| Compound | Space group | Case | Method | Remark | Result |
|---|---|---|---|---|---|
| (110) face of In$_{0.5}$Ga$_{0.5}$As with no preadsorbed species | - | etch step *Ga + *AsH2 + HCl(g) → *Ga-Cl + AsH3(g) (HCl turning AsH2 into AsH3, with its Cl going to Ga; once the site has reacted with 2 HCl), cell area 1.46 nm² | r2SCAN+rVV10 | the alloy is an ordered stand-in | change in zero-point energy from the adsorbed reactant to the transition state -0.05 eV; transition-state ZPVE relative to that of the separated reactants -0.04 eV; ΔE$_{ZPE}$ of adsorption into the pre-reaction state 0.01 eV; change in zero-point energy from isolated reactants to isolated products 0.00 eV |
| O-modified Cu(111) (4.6 O nm⁻² added to the bare surface) | - | recoil ejection of Cu from the surface, Cu kicked along the outward surface normal with 6.947 eV, bonded by 9 Cu-Cu and 1 Cu-O bonds, 1.10 Å beneath the topmost atom, 0.66 nm² supercell, T = 0 K, single trajectory | r2SCAN molecular dynamics | - | perpendicular kinetic energy E$_⊥$ of Cu at 104.3 fs 1.40 eV; perpendicular kinetic energy E$_⊥$ of Cu at 134.3 fs 0.52 eV |
| H_i defect in amorphous In-W-Zn oxide, cation ratio In:W:Zn = 3:1:2 | - | 155-atom supercell, sample 6 | HSE06 (relaxed in HSE06) | a learned potential made the glass; not checked against measurements; the RPA puts such levels lower in energy; corrected for the glass's own relaxation | level depth E$_C$ − ε(+1/-1) with each charge at its own most stable site (charge -1 limited to the hydride form) -0.12 eV; E$_{CBM}$ − ε(+1/-1), each charge state in its own ground-state site 0.33 eV |
| the reaction CoH(PF3)* → Co(PF3)* + H* on Co/Si-terminated CoSi2(110) | - | - | harmonic transition-state theory on r2SCAN+rVV10//rev-vdW-DF2 | the same calculation in rev-vdW-DF2 missed its lab check on barriers | log10 of the forward rate constant in s⁻¹ at 200 °C 12.8; log10 of the forward rate constant in s⁻¹ at 300 °C 12.8; log10 of the forward rate constant in s⁻¹ at 400 °C 12.9; lg(k$_{rev}$/s⁻¹) at 300 °C, site-normalised, unit coverages 6.3 |
| amorphous In-Zn mixed oxide with a molar In-to-Zn ratio of 1:2 | - | Zn atom (bonded to 4 O at 1.95 to 2.02 Å) (the higher in coupling of 2 such), sample 7, generated by quenching, no defect introduced | LAK on r2SCAN geometries | such values missed their lab check; a learned potential made the glass | ⁶⁷Zn NMR quadrupolar coupling parameter C_Q 9.8 MHz |
| adsorbed oxygen atom on an iridium (111) surface already carrying 1.9 cyclopentadienyl ligands per square nanometer | - | supercell area of 1.61 nm² | rev-vdW-DF2 | this method missed its lab check on clean surfaces; the layer has a lower arrangement that the search missed | formation energy with H$_2$O(g) and H$_2$(g) as reference states 0.44 eV |
| Si(100)-(2×1) slab fully F-capped at the dimers, one F per dimer atom | - | etch step (*Si)2(*SiF)GeF + HF(g) → (*Si)2GeF2 + *SiHF (HF breaking the Ge-Si dimer bond; Ge in place of the reacting Si atom), 1.18 nm² supercell | HSE06-D3(BJ)//r2SCAN+rVV10 | not checked against measurements | reactant adsorption energy before reaction (negative means binding) -0.46 eV |
| the gas-phase dissociation Pt(C2H4)(CO)2 → Pt(C2H4)(CO) + CO | - | - | CCSD(T)//ωB97X-D3(BJ) | not checked against measurements | bond dissociation energy (BDE) at 0 K 1.27 eV |
| amorphous Ta$_2$O$_5$ surface with OH at an areal density of 4.7 nm⁻² | - | O atom (in C4H10AlO; bonded to C and Al; accepting an H bond from O) of the adsorbed product of the step O-H* + AlMe2(OiPr) → O-AlMe(OiPr)* + CH4, surface concentration Γ = 0.79 nm⁻² | r2SCAN on r2SCAN+rVV10 geometries | one small patch, and a learned potential made the glass; the surface is metastable, as it has a lower form; the product may have lower forms | initial-state Bader charge of O (no core hole) -1.37 e; final-state partial charge on O from Bader analysis, including the charge of the core hole -0.78 e; Bader electrons gained by the adsorbate upon core-hole creation (overestimates the charge transfer) 0.13 |
| amorphous In-Zn mixed oxide with a molar In-to-Zn ratio of 2:1 | - | Zn atom (bonded to 4 O at 1.90 to 1.99 Å), sample 7, generated by quenching, no defect introduced | LAK on r2SCAN geometries | such values missed their lab check; a learned potential made the glass | ⁶⁷Zn NMR quadrupolar coupling parameter C_Q 19.8 MHz |
| rutile SnO2 | P42/mnm | Ag on Sn's site, charge 0, spin 1/2, about C2h symmetry, nucleus: Sn with 6 O at 2.06 to 2.07 Å, 5.73 Å from the atom with the most spin, mean of 4 alike | HSE06 | the isotropic part lacks core polarization | a$_{iso}$(¹¹⁹Sn) 9.76 MHz; anisotropic part (A∥ − a)/2 of the ¹¹⁹Sn hyperfine interaction -0.14 MHz |
| AlN | P6$_3$mc | substitutional Na on the Al site at a pure-edge threading dislocation (b = a), Burgers vector 1/3⟨11-20⟩, line along [0001], glide plane (1-100), core structure: 4 ring, one defect per 10.0 Å of line | dielectric-dependent r2SCAN hybrid on r2SCAN geometries | the same calculation in r2SCAN missed its lab check in Si; the clean core has a lower form, which was corrected for | defect–dislocation binding energy for q = -2, positive for attraction 3.22 eV |
| clean hexagonal 4H-SiC(11$\bar{2}$0) | - | C atom (in C2H5; bonded to 2 H and C, and to Si of the surface) of reacted ZnEt2 (split into C2H5Zn (on C and Si) and C2H5 (on Si)), surface concentration Γ = 0.93 nm⁻² | PBEsol ΔSCF on r2SCAN+rVV10 geometries | not checked against measurements; other products may be lower | ΔE$_B$(C 1s) vs. C bonded to 2 H, C and Zn in the free ZnEt2 molecule -0.53 eV |
| gaseous Bi(OH)2 | - | name: dihydroxobismuth | binary-encounter-Bethe (BEB) theory on G0W0 levels//ωB97X-D3(BJ) | not checked against measurements | electron-impact ionisation rate coefficient for Maxwellian electrons at kT = 2 eV 4.5e-16 m³/s; electron-impact ionisation rate coefficient for Maxwellian electrons at kT = 3 eV 2.8e-15 m³/s; electron-impact ionisation rate coefficient for Maxwellian electrons at kT = 5 eV 1.5e-14 m³/s; electron-impact ionisation rate coefficient for Maxwellian electrons at kT = 10 eV 6.8e-14 m³/s |
| B4 ZnO | - | N–In complex (N$_{O}$–In$_{Zn}$), charge +1, spin 1/2, about C1 symmetry, nucleus: N with 3 Zn at 1.98 to 2.12 Å and 1 In at 2.07 Å, part of the defect and with the most spin | HSE06 | - | p-orbital spin population in the atom's PAW sphere 0.459 electrons |
| thermal (plasma-free) ALD of Mo on Mo(321), Mo(C$_6$H$_6$)$_2$ + O$_2$ chemistry | - | doses: 10 Pa for 2 s then 100 Pa for 10 s, with 5 s purges | a mean-field microkinetic model on r2SCAN+rVV10//rev-vdW-DF2 (worse than guessing on published processes) | this model missed its lab check; the growth of metal is probably false, as such processes give oxides; every site acts as a step edge in the model; the precursor already loosens a ligand as it lands; the model has no sink for the precursor's carbon, so any that stays limits growth; saturation is unsure, as dense layers rebuild the surface; near this end, the lack of growth may be false, as a ligand can't leave in the model | onset temperature of the ALD window in a scan from 50 to 400 °C 400 °C |
| amorphous Al$_3$O$_3$N network | - | reaction Al-N + NH3 → Al-NH2 + H-N of one molecule with one Al-N bond, on average for 3 bonds taken as representative | rev-vdW-DF2 on r2SCAN+rVV10 geometries | the same calculation in r2SCAN+rVV10 missed its lab check on reaction energies; a learned potential made the glass; the search is unsure in glasses with a metal; at some sites the attacked bond doesn't fully break; at some sites it includes a lasting rearrangement of the glass | reaction energy ΔE referenced to the isolated molecule and the bare glass, negative if favorable 2.07 eV |
| alpha-Al$_2$O$_3$ | - | W interstitial defect (W$_{i}$), M$_{tot}$ = 2 μ_B at q = +2, M$_{tot}$ = 1 μ_B at q = +1 | HSE06 | from an extrapolated curve; such barriers missed their lab check, and real ones can be far lower | classical activation energy for electron capture at charge +2, from the CC diagram 0.57 eV |
| amorphous Ga-Zn mixed oxide with a molar Ga-to-Zn ratio of 1:5 | - | O atom (bonded to 2 Ga and 2 Zn; 3.45 Å from the defect) at interstitial H (charge -1; as H on metal; nearest metals Zn at 1.7 Å, Zn at 1.8 Å, Zn at 2.9 Å, Zn at 3.0 Å and Ga at 3.1 Å) | r2SCAN | not checked against measurements; a learned potential made the glass; usually not the lowest form at this charge; without the cell's charged background, about 0.2 eV higher per unit of positive charge; with the core hole its sign may differ | initial-state ΔBE(O 1s) vs. the O mean in the defect-free film 0.28 eV; initial-state oxygen 1s core-electron binding energy minus that of the same atom without the defect 0.23 eV |
| near-interfacial H_i defect in an a-La$_2$O$_3$/a-HfO$_2$ stack | - | amorphous HfO$_2$ layer, 2.6 Å away from interface 1, bonded to 1 oxygen when the charge is +1, and to 1 hafnium and 2 lanthanum when it is -1 | HSE06 | one site in one model | net spin magnetic moment in charge state +1 0.00 μB; d$_{min}$ of the H atom (bond to O, q = +1) 0.973 angstrom; IAO-based partial atomic charge on H at total charge +1 0.38 e |
| gas-phase dissociative ionization e⁻ + SiCl3(hfac) → SiCl2(hfac) + Cl⁺ + 2 e⁻ | - | hfac: hexafluoroacetylacetonato | PBE0-D3(BJ)//ωB97X-D3(BJ) | not checked against measurements | thermodynamic threshold energy at 0 K 15.29 eV |
| hafnon (HfSiO$_4$) | - | Ge-for-Hf substitution (Ge$_{Hf}$), charge +1, spin 1/2, about C1 symmetry, nucleus: O with 1 Si at 1.64 Å and 2 Hf at 2.15 to 2.24 Å, 2.53 Å from the atom with the most spin | HSE06 | - | p-orbital spin population in the atom's PAW sphere 0.097 electrons |
| amorphous Ga-Zn mixed oxide with a molar Ga-to-Zn ratio of 1:2 | - | Zn atom (bonded to 4 O; 3.61 Å from the defect) (the higher in coupling of 2 such) at an O vacancy holding two H (charge 0; as two H on metals; the missing O was bonded to 2 Ga and 1 Zn; nearest metals Zn at 1.7 Å, Ga at 2.3 Å, Ga at 2.3 Å, Zn at 3.4 Å and Ga at 3.4 Å) | HSE06 on r2SCAN geometries | such values missed their lab check; a learned potential made the glass | ⁶⁷Zn NMR quadrupolar coupling parameter C_Q 27.2 MHz |
| HNMe2 adsorbed on α-cristobalite SiO2(101) with 4.9 Cl per nm² | - | molecular adsorbate, areal density 0.61 nm⁻² | r2SCAN+rVV10 | not checked against measurements | adsorption energy, defined as E(adsorbate/surface) − E(surface) − E(free adsorbate) -0.34 eV |
| amorphous form of In$_2$O$_3$ | - | In atom (bonded to 5 O; 2.45 Å from the defect) at an O vacancy (charge 0; the missing O was bonded to 4 In; nearest metals In at 1.9 Å, In at 2.0 Å, In at 2.4 Å, In at 2.5 Å and In at 3.6 Å) | r2SCAN | not checked against measurements; a learned potential made the glass; it may ionize in a larger cell; with the core hole its sign may differ | initial-state ΔBE(In 1s) vs. the In mean in the defect-free film 0.51 eV; initial-state indium 1s core-electron binding energy minus that of the same atom without the defect 0.25 eV |
| second transition state in the aqueous oxidation of the Si-Si bond of SiH2-Si on an edge of a ten-atom cage cut from silicon and capped with H, as on a (100) face (a cluster model of silicon) by ClO⁻ | - | 3 further explicit waters, etchant at 1 mol/L, multistep oxidation; at this point: Si-O forms, Si-Si breaks and O-Cl breaks | B3LYP-D4/C-PCM | - | length of the Si–Si bond to the leaving group 2.436 angstrom; magnitude of the imaginary wavenumber 332 1/cm |
| cyclo[C(CH2)CHCHCHCH] adsorbed on Rh(100) | - | - | detailed balance with unit sticking on RPBE//rev-vdW-DF2 | the same calculation in rev-vdW-DF2 missed its lab check on binding energies | log10(k$_{des}$/s⁻¹) at 200 °C -6.1; log10(k$_{des}$/s⁻¹) at 300 °C -1.8; log10(k$_{des}$/s⁻¹) at 400 °C 1.1 |
| amorphous Hf$_2$Si$_2$O$_5$N$_2$ network | - | reaction Si-O + NH3 → Si-NH2 + H-O of one molecule with one Si-O bond, lowest among the bonds of this kind examined | PBE0-D3(BJ) on r2SCAN+rVV10 geometries | the same calculation in r2SCAN+rVV10 missed its lab check on reaction energies; a learned potential made the glass; the search is unsure in glasses with a metal | reaction energy ΔE referenced to the isolated molecule and the bare glass, negative if favorable -0.27 eV |
| GaN | P6$_3$mc | lithium on the gallium sublattice at a threading screw dislocation with b = [0001], b = [0001], line direction [0001], lowest-energy core found, one defect every 10.4 Å along the line | r2SCAN | this method missed its lab check in Si | dislocation binding energy for a Fermi level 1.02 eV above the valence band maximum, positive if attractive 3.67 eV; dislocation binding energy for a Fermi level 2.25 eV above the valence band maximum, positive if attractive 1.43 eV |
| bare WC(0001), ending in W | - | ordered monolayer of the thiol C12H26S (R-SH → RS* + ½ H2, R = dodecyl), 3.9 molecules per nm², 2 per cell | BEEF-vdW on rev-vdW-DF2 geometries | not checked against measurements | average reaction energy per adsorbate (uncoated surface and gas as reference, negative = favourable) -2.89 eV; WF of the uncoated surface 5.11 eV |
| cubic GaP | - | H interstitial defect (H$_{i}$), net magnetization 1 μB (q = 0), 0 μB (q = -1), metastable geometry for q = 0 | r2SCAN | one charge is never the lowest (negative U); such values missed their lab check | E(q = 0, R$_{eq}$ of q = -1) − E(q = 0, R$_{eq}$ of q = 0) 0.43 eV; Huang–Rhys S of the final charge state 0 after a vertical transition at the geometry of charge state -1 25; effective phonon energy ħΩ in charge state 0, along the 0/-1 configuration coordinate 16 meV; E(q = -1, R$_{eq}$ of q = 0) − E(q = -1, R$_{eq}$ of q = -1) 0.42 eV; Huang–Rhys S of the final charge state -1 after a vertical transition at the geometry of charge state 0 18; effective phonon energy ħΩ in charge state -1, along the 0/-1 configuration coordinate 22 meV |
| ZnInGaO4 | R3m | Co on Zn's site, ordered model, charge +1, 4 unpaired electrons, no free-carrier scattering, 1e20 defects/cm³ | r2SCAN + T-matrix and Boltzmann transport | this method missed its lab check on dopants that give free carriers; the defect's scattering is probably a little low; leaves out scattering by the defect's spin or reorientation; the change in the bonds probably reaches beyond the atoms calculated; the real, disordered material conducts heat much less well | phonon thermal conductivity normal to the c-axis at 300 K 25.2 W/m·K; lattice thermal conductivity along the c axis at 300 K 16.6 W/m·K |